Compound; System; Functional; Remark; Frozen-geometry removal energy E_rem of neutral H [eV]
hydroxylated (001) surface of monoclinic HfO2 with 7.6 bridging OH per nm²; recoil ejection of H from the surface, hydrogen at the very top of the slab, attached through 1 H–O bond, recoiling perpendicularly outward, 0 K, 1.06 nm² cell; RPBE on r2SCAN geometries; not checked against measurements; 4.85